Calculated properties

Q: What does r2SCAN+rVV10 give for tetragonal (P42/nmc) ZrO2 with Tb on 18.8% of the cation sites and compensating vacancies on 4.69% of the O sites (stress-free, one quasi-random Zr26Tb6O61 cell) (remark: nearer to cubic than to tetragonal)?
A: The volume per cation site is 34.22 Å³.